DFT (PBEsol) run on HfZr4CN4 (Imm2), +1.5% shear strain between [100] and [001] finished: theoretical energy gap = 0.00 eV
hybrid DFT (HSE06) run on trigonal lithium niobate finished: theoretical energy gap = 4.87 eV [measured: optical gap = 3.85 eV (single crystal, congruent composition, absorption edge at 322 nm)]
DFT (r2SCAN) run on half-Heusler LuNiBi (F-43m) finished: theoretical energy gap = 0.19 eV
DFT (LDA) run on tungsten disulfide, two-dimensional crystal finished: theoretical energy gap = 2.04 eV
DFT (PBEsol) run on Mg3ZnF8 (Cmmm) finished: theoretical energy gap = 5.42 eV
DFT (r2SCAN) run on CdZnS2 (P-4m2) finished: theoretical energy gap = 1.89 eV
DFT (PBE) run on Bi4Ti3O12 (C2/m) finished: theoretical energy gap = 1.80 eV [measured: Bi4Ti3O12 (phase not stated): band gap = 3.1 eV]
DFT (r2SCAN) run on Ba3In2O3Se3 (Imm2) finished: theoretical energy gap = 0.79 eV